hcp gold [P63/mmc] by PBE => mean Fermi velocity 12.45 10⁵ m/s, shear modulus (Hill average) 22.94 GPa, Young's modulus (Hill average) 65.19 GPa [observed: Au (Fm-3m): shear modulus 28.2 GPa (polycrystal), Young's modulus 78 GPa (isotropic)]
NiMo [P4/mmm] by PBE => density of states within about 0.2 eV of the Fermi level 1.094 states/eV per atom, mean Fermi velocity 3.824 10⁵ m/s, Drude plasma energy (mean over directions) 6.729 eV, Drude plasma energy (in the basal plane) 7.173 eV, Drude plasma energy (along c) 5.738 eV, resistivity times mean free path, ρλ (mean over directions) 5.540 10⁻¹⁶ Ω m²
ordered In0.625Al0.375P0.875As0.125 [Cm], biaxial ε∥ = -3%, (001) plane by PBEsol => lattice constant a 7.876 Å, lattice constant b 7.888 Å, lattice constant c 12.49 Å, density 4.269 g/cm³, mean distance to the nearest neighbour 2.430 Å, shortest distance from In to its first shell of neighbours 2.505 Å
ordered MoS0.5Se1.5 [P-3m1], P-3m1 atomic arrangement with 20% mixed pairs by PBE+D3(BJ) => volume 19.1 Å³ per atom
GaAlCO [P3m1], +2.4% strain applied along the [0001] axis by MACE-MPA-0 (machine-learned potential) (remark: doubtful: it relaxed to a cell whose proportions differ from the given one's by over 8%) => lowest optical phonon at the zone centre (negative if imaginary) 125.1 cm⁻¹
KLaNBr [R3m], ε_biax = +1.6% in the (11-20) plane, all other strains zero by HSE06 => calculated band gap 3.01 eV
ScIn2AlO6 [P-6m2] by r2SCAN+rVV10 => volume 11.8 Å³ per atom
HfGe5N8 [R-3m] by PET-OMat-S+D3(BJ) (machine-learned potential) => elastic constant C44 134.8 GPa
MnFe2Pt2Co7 [Pmm2] by PBE => density of states within about 0.4 eV of the Fermi level 1.112 states/eV per atom, spin polarisation near the Fermi level -47.32 %, largest spin moment on one atom 3.306 μB
ordered Hf0.4Zr0.6S2, ultrathin sheet by PBE => lattice constant a 3.673 Å, lattice constant b 31.79 Å, mean distance to the nearest neighbour 2.562 Å, height between the outermost atoms 2.916 Å, shortest distance from Zr to its first shell of neighbours 2.571 Å, longest distance from Zr to its first shell of neighbours 2.576 Å
Sb3ScSe2Te4, ultrathin sheet, cell parameters taken from Sb3GaSe2Te4 by PBE => calculated band gap 0.83 eV
scandium tantalate [P-4m2], under 10 GPa pressure by PBE => hole mass (harmonic mean over directions) 1.096 m_e